Calculated properties

formula & space group & case & theory & theoretical band gap at the surface [eV] \\
\hline
B1 CdS & - & (311) slab, top layer a half-occupied layer of S, then Cd & DFT-r2SCAN & 0.75 \\
Ba$_{2}$Li$_{3}$N$_{4}$Nb & C2/c, #15 & (100) slab, top layer Li, then Ba & DFT-r2SCAN & 1.77 \\